Simulation summary

Q: What does HSE06 give for a (010)-oriented surface of Ag3PtMg2O6 (C2/m) (film thickness 13.8 Å) (remark: doubtful: it includes the strain energy of another functional's geometry)?
A: The surface energy is 0.84 J/m2.

Task: estimate the PBEsol result for a (100)-oriented surface of MgBaS2 (Pnma) (film thickness 14.3 Å).
Answer: surface energy 0.63 J/m2

Q: What does HSE06 give for a (100)-oriented surface of Co2CaB2N (I4/mmm) (film thickness 6.9 Å) (remark: doubtful: it includes the strain energy of another functional's geometry)?
A: The surface energy is 1.43 J/m2.

Task: estimate the PBEsol result for a (110)-oriented surface of Co2TiGe (Fm-3m) (film thickness 8.2 Å).
Answer: surface energy 1.94 J/m2